DFT results

| crystal | case | functional | remark | (+1/0) charge transition level above the VBM of Si0.75Ge0.25 [eV] |
|---|---|---|---|---|
| interstitial H near the interface of SiO2 on Si0.75Ge0.25(001) strained to Si | 1.9 Å into the amorphous SiO2 from interface 2, bonded to 1 O at charge +1, bonded to 1 Si at charge -1 | HISS | one site in one model; a metastable level in HSE06; a lower state of another sort isn't counted; the H stays a proton, with its electrons on the stack's own atoms; the same calculation in HSE06 missed its lab check | 0.94 |